Calculated properties

amorphous In-Ga-Zn oxide (In:Ga:Zn = 1:3:2), O atom (neighbours Zn at 1.90 Å (which has 4 O), Zn at 1.90 Å (5 O), Zn at 1.98 Å (4 O), Ga at 2.26 Å (5 O); 3.98 Å from the defect) with the most spin in its sphere at interstitial H (charge 0; as H on metal; nearest metals Zn at 1.6 Å, In at 2.2 Å, Ga at 2.5 Å, Ga at 3.1 Å and Ga at 3.2 Å) by LAK on r2SCAN geometries (remark: a learned potential made the glass; the structure isn't a minimum in HSE06; this form is never the stable one in HSE06) => net s spin on the atom (in its PAW sphere) 0.004 electrons, net p spin on the atom (in its PAW sphere) 0.167 electrons
orthorhombic HfO2(100) film on an amorphous SiO2 substrate, O atom (bonded to 1 Si at 1.66 Å and 2 Hf at 2.06 to 2.32 Å; 2.9 Å from the defect's centre; 0.2 Å into the amorphous SiO2 from the interface) at interstitial O (charge -2; 0.6 Å into the amorphous SiO2 from the interface) in a stack by PBEsol ΔSCF on HSE06 geometries (remark: atoms' shifts narrowly missed their lab check; one small model of the interface) => core-level O 1s binding-energy shift (relative to the same atom without the defect) -0.49 eV, initial-state part of the O 1s shift (relative to the same atom without the defect) -0.51 eV, final-state (screening) part of the O 1s shift (relative to the same atom without the defect) 0.02 eV